We ran r2SCAN+U on Mn2MoF7 (P21) and found that its formation energy per atom is -2.84 eV/atom.

When the Fr3(TeO3)I(02-21) surface (P3, #143) is calculated with r²SCAN, the surface energy σ is 0.14 J/m2.

When the Mn2Fe2Co(01-12) surface (R-3m, #166) is calculated with r²SCAN, the surface energy σ is 1.89 J/m2.

When ScTiCoPd4Pt (P4/mmm, #123) is calculated with r²SCAN, the ρ_calc is 10.83 g/cm³, the energy relative to the most stable decomposition products is 42 meV atom⁻¹, the cohesive energy E_c is 5.16 eV/atom and the electronic density of states at the Fermi level N(E_F) is 0.42 per eV per atom.

We ran r²SCAN on Ti6MnGe (F4_132, #210) and found that its formation energy per atom is -0.25 eV/atom.

When NdPd2Sb (Pnma, #62) (non-spin-polarized) is calculated with r2SCAN+rVV10, the formation energy per atom is -0.93 eV/atom.

When Au5SbS4 (P-1, #2) is calculated with r2SCAN+rVV10, the total magnetic moment per atom is 0.00 μB per atom.

When Mn3RuGaSb5 (R3m) is calculated with r2SCAN+rVV10, the formation energy per atom is -0.13 eV/atom.

When Ti5Hg (Pmmn, #59) is calculated with r²SCAN (remark: the magnetic order is undecided), the max. atomic moment is 0.60 μB, the saturation magnetization is 0.00 T and the magnitude of the spin polarisation P at the Fermi energy is 0.00 %.

We ran r²SCAN on Zr6Pb3C2O (P6_3/mcm, #193) and found that its shear modulus is 63 GPa and its E-modulus is 162 GPa.

When ZnBeTe2 (Pca2_1, #29) is calculated with r2SCAN+rVV10, the total magnetic moment per atom is 0.00 μB per atom.

When Be4SnS4 (P-3m1) is calculated with r2SCAN+rVV10, the ρ_calc is 2.79 g/cm³, the energy relative to the most stable decomposition products is 232 meV atom⁻¹, the cohesive energy E_c is 4.35 eV/atom and the electronic density of states at the Fermi level N(E_F) is 0.10 per eV per atom.

When AgNb2Br2F12 (P-1, #2) is calculated with rev-vdW-DF2, the exfoliation energy (E_exf) is 10.0 meV/Å² and the electron affinity (E_vac − E_CBM) of a single layer in vacuum is 8.39 eV.

We ran r2SCAN+rVV10 on YPd3Bi3 (P3m1, #156) and found that its ρ_calc is 10.51 g/cm³, its energy relative to the most stable decomposition products is 68 meV atom⁻¹, its cohesive energy E_c is 4.18 eV/atom and its electronic density of states at the Fermi level N(E_F) is 0.33 per eV per atom.

When KBa5Hf4OsReO18 (P2/m, #10) is calculated with HSE, the computed bandgap energy is 0.73 eV.

When YPtB (P2_13, #198) is calculated with r²SCAN, the total magnetic moment per atom is 0.00 μB per atom.

When Y2ZnRuO6 (Pbcm, #57) is calculated with r²SCAN, the V/N is 12.2 Å³/atom.

We ran r²SCAN on Mo2PdCu (P21) and found that its formation energy per atom is -0.04 eV/atom.

We ran r²SCAN on CoInSn2 (Immm, #71) and found that its V/N is 21.6 Å³/atom.

When GdIn3O6 (Ibca) is calculated with r²SCAN (remark: the magnetic order is undecided), the max. atomic moment is 6.84 μB, the saturation magnetization is 0.59 T and the E(lowest non-FM order) − E(FM) is 0.0 meV per magnetic atom.

We ran r²SCAN on Sr2ZnSiS5 (Pbca, #61) and found that its V/N is 23.1 Å³/atom.

We ran r2SCAN+DMFT at 600 K with a fixed double counting on ScCoPdIn (F-43m, #216) (double counting: fixed, bands: r2scan, kelvin: 600) and found that its magnetic-ion share of the DMFT DOS at the gap edge where that share is smaller (0 if gapless or if a wide band sets the gap) is 0.00 %.

When AuGeP (R3m) is calculated with r2SCAN+rVV10, the V/N is 21.4 Å³/atom.

We ran r2SCAN+rVV10 on WZn3As4 (P3m1, #156) and found that its formation energy per atom is 0.10 eV/atom.

We ran r2SCAN+DMFT at 600 K with a fixed double counting, paramagnetic on Ta3FeRu4 (Pbam, #55) (double counting: fixed, bands: r2scan, kelvin: 600) and found that its paramagnetic DMFT band gap is 0.0 eV, its ratio of the DMFT effective mass to the band mass is 1.40, its DMFT Sommerfeld coefficient C_el/T per formula unit is 15.3 mJ/(mol K²), its largest long-time local moment (z component, paramagnetic DMFT) is 0.60 μB and its highest DMFT-calculated instantaneous local moment along the quantization axis is 1.80 μB.

We ran r2SCAN+rVV10 on CaSiAs2S6 (C2, #5) and found that its V/N is 25.7 Å³/atom.

When Cs4(CN)Br3 (Aem2, #39) is calculated with r²SCAN, the bulk modulus K is 15 GPa.

When Mg2IrO4 (Cmmm, #65) is calculated with r²SCAN, the max. atomic moment is 0.43 μB, the saturation magnetization is 0.00 T and the E(lowest non-FM order) − E(FM) is -4 meV per magnetic atom.

We ran r²SCAN on Zn3InGaN4 (P-43m, #215) and found that its total magnetic moment per atom is 0.00 μB per atom.

When the (11-20) surface of Mg2NbN3 (R3c) is calculated with r²SCAN, the surface energy σ is 1.63 J/m2.

When Ti2SnO6 (P6_3/mcm, #193) is calculated with r2SCAN+rVV10, the formation energy per atom is -2.76 eV/atom.

We ran r²SCAN on V2O3 (Fddd, #70) and found that its total magnetic moment per atom is 0.00 μB per atom.